[HSE06] Sn3Ge5Se2Te6 (Cm, monoclinic), neutral missing Se atom (next to 3 Ge and 3 Sn), periodic cell with 48 atoms: theoretical energy gap between occupied and unoccupied states = 0.198 eV
[r2SCAN] SnZn3Pt4Ca2 (P-4m2, tetragonal): lattice parameter a = 4.234 angstrom, cell length c = 10.77 angstrom
[HSE06] Hf2SrBa2O7 (I4/mmm, tetragonal), neutral missing Hf atom, supercell size: 24 atoms, reference: pure elements (remark: doubtful: it includes the strain energy of another functional's geometry): formation enthalpy = 18.09 eV
[PBEsol] La8SiSb5Bi2 (I-42d, tetragonal), widely separated impurity pair: near-Fermi-level density of states (DOS, window half-width ≈ 0.4 eV) = 0.502 states/eV per atom, E(pair) − E(isolated defects) = -0.001 eV
[r2SCAN] TiW2HfSi4 (Pm, monoclinic): lattice parameter a = 4.878 angstrom, b-axis length = 4.018 angstrom, cell length c = 6.129 angstrom
[PBEsol] AgAu3Sn (C2/c), neutral Au-on-Sn antisite, 30-atom cell: near-Fermi-level density of states (DOS, window half-width ≈ 0.4 eV) = 0.302 states/eV per atom
[mBEEF] Mg4Ba2Te5S (C2, monoclinic): electron band mass = 0.41 m_0
[AM05] Mg6La2Si3 (P31m): near-Fermi-level density of states (DOS, window half-width ≈ 0.4 eV) = 0.236 states/eV per atom
[r2SCAN] AlCuNiZr (F-43m, cubic), substitutional Au impurity at the Cu site, on 1 of 8 sublattice sites: substitution energy = 0.07 eV
[PBEsol] PtTe (P63/mmc), Mn substituting for Pt, 1 in 16: near-Fermi-level density of states (DOS, window half-width ≈ 0.4 eV) = 0.539 states/eV per atom, DOS spin polarization near E_F = -2.22 %, net spin magnetisation per cell = 3.902 Bohr magnetons, largest local spin magnetic moment μ_spin = 3.575 Bohr magnetons
[r2SCAN] Bi2Se2Te(100) surface (Immm, orthorhombic), 12.7 Å thick film: valence band maximum below the vacuum level = 5.40 eV
[HSE06] Cd2Mg2TeSe3 (C2, monoclinic): electron band mass = 0.17 m_0
[TM] Ca4GeS5, (100)-oriented slab, film thickness ~9 Å, plane indexed on the ordered lattice, Zn replacing the outermost Ca atoms: electron affinity = 3.19 eV
[PET-OMat-S (machine-learned potential)] Al5InAs5Sb (Cm, monoclinic), neutral missing As atom (site 2 of 5), supercell size: 36 atoms, reference: pure elements: formation enthalpy = 3.12 eV
[PBEsol] InZr2 (P63/mmc, hexagonal): near-Fermi-level density of states (DOS, window half-width ≈ 0.2 eV) = 1.079 states/eV per atom, modulus of rigidity (Hill average) = 51.05 GPa, polycrystalline Young's modulus (Hill) = 132.3 GPa, elastic stiffness constant C11 = 182.7 GPa, elastic stiffness constant C12 = 96.83 GPa, elastic stiffness constant C13 = 51.17 GPa
[vdW-DF-cx] NbMo, (110) film, about 9 Å thick: near-Fermi-level density of states (DOS, window half-width ≈ 0.2 eV) = 0.926 states/eV per atom
[MACE-MPA-0 (machine-learned potential)] W2Mo8Cr (C2/m), (001) surface, 13.4 Å film: γ_surf = 3.54 J/m2
[PBEsol] MnYLaKO5 (Imm2, orthorhombic) (remark: doubtful: the cell and its end members may not have kept one structure): ΔH_mix relative to KY2MnO5 (Immm) and KLa2MnO5 (Immm) = 10.86 meV/atom
[PBEsol] CaBe2Ge2-type Ir2TbSi2: near-Fermi-level density of states (DOS, window half-width ≈ 0.2 eV) = 1.731 states/eV per atom, DOS spin polarization near E_F = -71.23 %, largest local spin magnetic moment μ_spin = 5.932 Bohr magnetons [lab value: Ir2TbSi2 (I, I4/mmm): ordered moment = 8.1 μB (for Tb)]
[r2SCAN] ZrHf6CN6 (R3m, rhombohedral), neutral missing N atom (site 6 of 6), periodic cell with 42 atoms: near-Fermi-level density of states (DOS, window half-width ≈ 0.4 eV) = 0.279 states/eV per atom
[HSE06] Ru4TaTi3(110) surface (P4/mmm, tetragonal), 6.5 Å thick film (remark: doubtful: it includes the strain energy of another functional's geometry): γ_surf = 2.86 J/m2
[HISS] IrSi(100) surface (P21/c, monoclinic), 16.8 Å thick film (remark: doubtful: it includes the strain energy of another functional's geometry): γ_surf = 2.05 J/m2
[PBEsol] Sc4Rh2AuCu (R-3m), (10-10) surface, 5.3 Å film: near-Fermi-level density of states (DOS, window half-width ≈ 0.2 eV) = 0.832 states/eV per atom
[r2SCAN] WHfSi (Pnma, orthorhombic), substitutional Li impurity at the W site, on 1 of 8 sublattice sites: near-Fermi-level density of states (DOS, window half-width ≈ 0.4 eV) = 0.344 states/eV per atom
[HSE06] Zr3Ti2NbN6 (P3m1): elastic stiffness constant C33 = 484.1 GPa, elastic stiffness constant C44 = 205.0 GPa, ν (Hill average) = 0.255
[AM05] VNi (P4/nmm), Co substituting for Ni, 1 in 16: near-Fermi-level density of states (DOS, window half-width ≈ 0.4 eV) = 0.948 states/eV per atom
[r2SCAN] W7V2 (P-3m1, trigonal), substitutional Re impurity at the W site (next to 1 V and 7 W), on 1 of 28 sublattice sites: near-Fermi-level density of states (DOS, window half-width ≈ 0.4 eV) = 0.406 states/eV per atom
[N12] Ba2F2BrI (P4mm, tetragonal), substitutional Te impurity at the Br site, on 1 of 4 sublattice sites (remark: doubtful: it includes the strain energy of another functional's geometry): substitution energy = 3.05 eV
[PET-OMat-S (machine-learned potential)] PdCo3Fe4 (I4/mmm, tetragonal) (remark: without LO-TO splitting): highest optical phonon frequency at Γ = 271 cm^-1
[r2SCAN+D3(BJ)] B20 RuGe, substitutional C impurity at the Ge site, on 1 of 16 sublattice sites: theoretical energy gap between occupied and unoccupied states = 0.092 eV
[PBEsol] FeZrP (Pnma, orthorhombic): cell volume per atom = 13.5 Å^3/atom
[DD-PBE0] AlGa5As2Sb4 (Pmm2, orthorhombic), neutral As-on-Ga antisite defect (site 1 of 5), periodic cell with 24 atoms (remark: doubtful: the moment doesn't fit the electron count, so bands are partly filled on this k-mesh): theoretical energy gap between occupied and unoccupied states = 0.000 eV, net spin magnetisation per cell = 0.691 Bohr magnetons, largest local spin magnetic moment μ_spin = 0.068 Bohr magnetons